Simulation summary

Ga2CuPSe2 (I-4m2) / r2SCAN / median energy of the optical transitions: 4.560 eV
stillwellite-type SrBPO5 (P3221) / PBEsol / median energy of the optical transitions: 12.48 eV
In2CuNaSe4 (Aem2) / Hartree-Fock / median energy of the optical transitions: 11.97 eV
Zn3CdCsAs3 (Pmm2) / mBJ / median energy of the optical transitions: 3.931 eV
BiSrO3 (C2/m) / PBEsol / median energy of the optical transitions: 2.558 eV
Cu2SO3 (P2_1/c), biaxially strained by +1.6% in the (010) plane / r2SCAN / median energy of the optical transitions: 6.387 eV / energy relative to the unstrained cell: 1.612 meV/atom / mean in-plane stress, positive in tension: 1.635 GPa
GeS (P4/nmm) / r2SCAN / median energy of the optical transitions: 2.389 eV
InSeCl (Pmmn), lattice fixed to that of ScSeCl / MS1 / median energy of the optical transitions: 5.717 eV